{"compound": "Pca21 Hf0.5Zr0.5O2(001) capacitor with VO2-terminated SrVO3(001) electrodes under short-circuit boundary conditions", "system": "8 cation planes thick, ordered alloy, cubic perovskite SrVO3 strained to fit the film, abrupt single-domain model, polarization counted from cubic fluorite, at the interface that the polarization points toward", "method": "r²SCAN+rVV10", "remark": "not checked against measurements; the electrode is strained by up to 6.8%; an electrode reconstructed", "N_contacts/A for Hf(film)–Sr(electrode) [per nm²]": 3.8, "minimum Hf(film)–Sr(electrode) interatomic distance d_min [Å]": 4.15, "mean interfacial bond length between film Hf and electrode Sr [Å]": 4.15}